At the PBEsol level, a neutral Ir-on-Ga antisite defect in cubic Ir7Ga in Fm-3m (32 atoms per supercell) shows a density of states within about 0.4 eV of the Fermi energy of 0.823 states/eV per atom.
At the PBEsol level, Al at the Zn position in rhombohedral V7Zn in R-3m (1/4 substitution) shows a density of states within about 0.4 eV of the Fermi energy of 1.216 states/eV per atom.
At the AM05 level, orthorhombic Ba2Rh3PdSb4 in C222 shows a density of states within about 0.4 eV of the Fermi energy of 0.656 states/eV per atom.
According to BEEF-vdW, Pd at the Pt position (site 2 of 3) in rhombohedral Pt5Cu3 in R-3m (doped with 20% palladium) has a density of states within about 0.4 eV of the Fermi energy of 0.767 states/eV per atom.
At the PBEsol level, Mo at the Co position in Heusler Co2MnGa (1/16 substitution) (remark: doubtful) shows a density of states within about 0.4 eV of the Fermi energy of 0.751 states/eV per atom, a spin polarization ratio near the Fermi energy of 48.09 %, a net spin magnetization integrated over the cell of 29.89 Bohr magnetons and a highest spin moment of any atom of 2.647 Bohr magnetons.
At the PBEsol level, rhombohedral SrSc2FeO6 in R-3 shows a density of states within about 0.4 eV of the Fermi energy of 0.368 states/eV per atom, a spin polarization ratio near the Fermi energy of -99.58 % and a highest spin moment of any atom of 1.651 Bohr magnetons.
According to AM05, orthorhombic Co2Ni2InSnSb2 in Pmm2 has a density of states within about 0.4 eV of the Fermi energy of 0.775 states/eV per atom.
At the rVV10 level, monoclinic HfZrTaTeSe5 in Cm shows a density of states within about 0.4 eV of the Fermi energy of 0.414 states/eV per atom and a mixing energy relative to HfZrTaTe6 and HfZrTaSe6 in the Cm structure of 10.85 meV/atom.
At the LDA level, α-tantalum hemicarbide in P-3m1 shows a density of states within about 0.4 eV of the Fermi energy of 0.283 states/eV per atom.
According to HSE06, Y at the Hf position in orthorhombic HfCrSi in Pnma (1/8 substitution) has a density of states within about 0.4 eV of the Fermi energy of 0.304 states/eV per atom.
According to HSE06, a neutral Nb-on-Mo antisite defect in monoclinic Nb4MoSi3 in C2/c (32 atoms per supercell) has a density of states within about 0.4 eV of the Fermi energy of 0.446 states/eV per atom.
According to r2SCAN, Zn at the Ga position in rock-salt gallium telluride (1/27 substitution) (remark: doubtful) has a density of states within about 0.4 eV of the Fermi energy of 0.429 states/eV per atom.